formula; space group; system; observed; functional; remark; result
AuCuAl2O4; P-6m2; -; -; SevenNet-l3i5 (machine-learned potential); -; bulk modulus 171 GPa
V5Bi3O14; Cm; -; -; r2SCAN meta-GGA; -; net magnetic moment μ 0.09 μB/atom
KAlRu2O6; Imm2; biaxial ε_∥ = +1%, (001) plane; -; DFT-LDA; -; volume 10.5 Å³/atom
W2Se3Te; P3m1; pressurized to 2 GPa; -; rev-vdW-DF2; -; volume 20.9 Å³/atom
8H-zinc sulphide; -; -; ZnS (phase not stated): hole mass 0.58 m_e (300 K, zincblende and wurtzite not distinguished); LAK; -; hole effective mass (harmonic mean over directions) 0.484 m_0
SnGeSeTe; Pmm2; biaxial ε_∥ = -0.75%, (001) plane; -; GGA-PBEsol; -; lowest optical phonon frequency at Γ (imaginary shown as negative) 38.95 cm⁻¹
cubic barium chloride; -; -; -; GW (G₀W₀@PBE); -; calculated energy gap 7.73 eV
Sn2S3Se; P21/m; -; -; PBE+D3(BJ); -; "a-axis lattice constant 6.413 Å; unit-cell parameter b 3.708 Å; cell length c 11.71 Å; crystallographic density D_x 4.920 g/cm3; nearest-neighbor distance averaged over all atoms 2.604 Å; lattice angle β of the conventional cell 90.00 deg"
AgGaSeTe; P3m1; -; -; PET-MAD-S 1.6 (machine-learned potential); -; volume 28.3 Å³/atom
NiAs-type MoN; P63/mmc; -1.5% uniaxial strain along [0001]; unstrained MoN (hexagonal): density 9.2 g/cm³ (298 K); GGA-PBE; -; "a-axis lattice constant 2.867 Å; cell length c 5.604 Å; crystallographic density D_x 9.153 g/cm3; nearest-neighbor distance averaged over all atoms 2.169 Å; min. N–1NN distance 2.169 Å; longest N–X distance (X = first-shell neighbor) 2.169 Å"
TiFePt3Ni3; P-4m2; -; -; GGA-PBEsol; doubtful: it includes the strain energy of another functional's geometry; formation energy per atom -0.45 eV atom⁻¹
SnPbGeSi3N8; Pm; biaxial ε_∥ = -2%, (001) plane; -; GGA-PBE; -; "strain energy 7.915 meV/atom; ⟨σ_∥⟩ (tension positive) -4.978 GPa"
CoCu2In; P4mm; -; -; PET-OMat-S (machine-learned potential); -; bulk modulus 121 GPa
Ti3Nb2Cr3N8; Pm; +3.6% biaxial strain in the (010) plane; -; GGA-PBEsol; -; "density of electronic states g(E) within roughly 0.4 eV on either side of the Fermi level 0.460 states/eV per atom; near-E_F spin polarization 2.71 %; maximum local spin moment 1.989 Bohr magnetons; strain energy 36.73 meV/atom; ⟨σ_∥⟩ (tension positive) 16.57 GPa"
CrTaO4 (chromium tantalate); Cmmm; biaxial ε_∥ = -1%, (001) plane; -; GGA-PBE; -; "a-axis lattice constant 6.454 Å; unit-cell parameter b 6.574 Å; cell length c 3.094 Å; crystallographic density D_x 7.513 g/cm3; nearest-neighbor distance averaged over all atoms 1.985 Å; min. Ta–1NN distance 1.972 Å"
TiMo; Cmmm; -; -; GGA-PBE; -; volume 15.9 Å³/atom